Calculated properties

Li2PbS2Se in Cmc21 by TM -> harmonic mean of the directional hole effective masses 0.740 m_e
Nb5Ru in P4/mmm by PET-OMat-S (machine-learned potential) -> bulk modulus B 192 GPa